{"compound": "RuCr3V2Mn2", "space_group": "Pmmm", "method": "SevenNet-l3i5 (machine-learned potential)", "remark": "doubtful: the cell and its end members may not have kept one structure", "mixing energy relative to V4Cr3Ru and Mn4Cr3Ru in the Pmmm structure [meV per atom]": 6.611}